First-principles data

LDA gives a (10-10) film of GaAs (about 10 Å thick, with N for the outermost As) an electron affinity χ of 5.00 eV.
Experiment gives Na3Sb (hexagonal, P63/mmc) an electron affinity of 2.5 eV (n-type). HSE06@PBE predicts that the Na3As-type Na3Sb(0001) surface (19.1 Å film) has an electron affinity χ of 2.07 eV.